Computed values

Q: What does r2SCAN+rVV10 give for the reaction Ru(tmm)(CO)3 → Ru(tmm)(CO)2* + CO* (Ru(tmm)(CO)3 = tricarbonyl(trimethylenemethane)ruthenium) at a full inhibitor layer of benzotriazole (bound by benzotriazole → C6H4N3* + ½ H2; 5.0 per nm²), less one molecule per cell, on clean TiN(100) (1.78 nm² surface unit cell) (remark: not checked against measurements; a higher saddle may lie on the way; from a constrained structure, not a true saddle)?
A: The ETS − E(separated reactants) is 2.36 eV, the activation energy Ea referenced to the adsorbed state is 2.81 eV and the inhibitor-induced shift in transition-state energy (inhibited minus uninhibited surface, each at its best site) is 3.13 eV.

Q: What does DD-PBE0 on HSE06 geometries give for an In monovacancy next to substitutional Zn on the In site (V_In–Zn_In) in bixbyite diindium trioxide (Ia3̄) (charge -1, spin 1/2, on the In site with 6 O at a mean 2.18 Å and the In site with 6 O at a mean 2.19 Å, about C1 symmetry, nucleus: In with 6 O at 2.14 to 2.35 Å, 3.21 Å from the atom with the most spin) (remark: the isotropic part lacks core polarization)?
A: The A_iso(¹¹⁵In) is -36.2 MHz and the axial hyperfine parameter b for indium-115 (with A∥ = a + 2b) is -0.63 MHz.

Task: estimate the HSE06-D3(BJ) on r2SCAN+rVV10 geometries result for an antiparallel MoSe₂-on-WSe₂ heterobilayer with AbA BaB stacking (stacking listed bottom to top, anions in uppercase, layers strained to a common in-plane lattice constant) (remark: not checked against measurements).
Answer: change in electrostatic potential from the bottom vacuum to the top vacuum -27.6 mV

Task: estimate the PBEsol ΔSCF on r2SCAN+rVV10 geometries result for an N atom (bonded to 2 C and Si, and to Hf of the surface) of intact adsorbed trimethyl(pyrrolidino)silane on (1̄11)-oriented monoclinic HfO₂ after surface hydroxylation (2.3 × 10¹⁴ terminal and 2.3 × 10¹⁴ bridging OH groups/cm²) (adsorbed at an areal density of 0.76/nm²) (remark: not checked against measurements).
Answer: core-level N 1s binding-energy shift (relative to N bonded to 2 C and Si in gaseous SiMe3(NC4H8)) 0.54 eV

Task: estimate the PBE0-D3(BJ)//ωB97X-D3(BJ) result for the gas-phase DEA channel AlF₃(CO) + e⁻ → AlF₃⁻ + CO (remark: not checked against measurements).
Answer: thermodynamic threshold (T = 0 K) -0.42 eV

Q: What does r2SCAN + dilute-defect thermodynamics give for interstitial Si (Siᵢ) in nickel disilicide (Fm3̄m) (displacing one Ni atom from its lattice site) (remark: not checked against measurements; the real crystal may never be dilute in its defects)?
A: The low-temperature effective formation energy at exact stoichiometry is 4.07 eV.

Task: estimate the ωB97M-V//r2SCAN+rVV10 with a CCSD(T) cluster correction result for the reaction SiCl2(g) + CH3* → CH2(SiHCl2)* (insertion in a surface bond) at a surface Si atom on otherwise H-terminated 4H-SiC(0001) (co-adsorbed H on an adjacent Si, slab supercell with 0.98 nm² surface area per side) (remark: not checked against measurements).
Answer: adsorption energy of the reactant before it reacts (negative values mean binding) -0.36 eV and E(product) − E(separated reactants) -1.58 eV

Q: What does PBEsol on r2SCAN geometries give for slip by 1/2[1-11] on (110) in RuAl (Pm-3m) (under 3% tensile strain along the plane's normal, counting the work against that constant stress) (remark: not checked against measurements)?
A: The γus (normal and lateral relaxation) is 816 mJ/m².

Q: What does RPBE ΔSCF on r2SCAN+rVV10 geometries give for a Si atom (in ClH2Si; bonded to 2 H and Cl, and to O of the surface) of reacted SiH2Cl2 (split into ClH2Si (on O) and Cl (on Mo)) on 0.5 ML O(3-fold hollow)/Mo(110)-(2×1) (adsorbed at an areal density of 0.89/nm²) (remark: not checked against measurements; other products may be lower)?
A: The ΔBE(Si 2p3/2) vs. Si bonded to 2 H and 2 Cl in SiH₂Cl₂(g) after adding Φ of the adsorbate-free surface is -1.67 eV.

Task: estimate the LAK on r2SCAN geometries result for a Zn atom (bonded to 4 O; to 3 O without the defect; 3.98 Å from the defect) at interstitial H (charge -1; as a hydroxyl; nearest metals Zn at 2.4 Å, Zn at 2.5 Å, Zn at 2.6 Å, In at 3.1 Å and Ga at 3.3 Å) in InGaZnO₄ in a low-density amorphous state at 5.24 g/cm³ (remark: such values missed their lab check; a learned potential made the glass; metals trap two of the electrons, and in HSE06 such forms are almost never as stable as charge +1; includes a lasting rearrangement of the glass).
Answer: ⁶⁷Zn quadrupole coupling constant (C_Q) -30.6 MHz

Q: What does LAK on r2SCAN geometries give for a Zn atom (bonded to 4 O; 3.27 Å from the defect) at an O vacancy (charge 0; the missing O was bonded to 1 In, 1 Ga and 1 Zn; nearest metals Ga at 1.4 Å, In at 1.8 Å, Zn at 2.4 Å, Zn at 3.2 Å and Zn at 3.3 Å) in amorphous In-Ga-Zn-O (In:Ga:Zn = 1:1:2) (remark: such values missed their lab check; a learned potential made the glass)?
A: The ⁶⁷Zn quadrupole coupling constant (C_Q) is -18.0 MHz.

Task: estimate the ωB97M-V//ωB97X-D3(BJ) result for the reaction GeCl₂(OH)₂⁺(g) → GeCl₂(OH)(g) + OH⁺(g) (remark: not checked against measurements).
Answer: ΔE_diss(0 K) 6.03 eV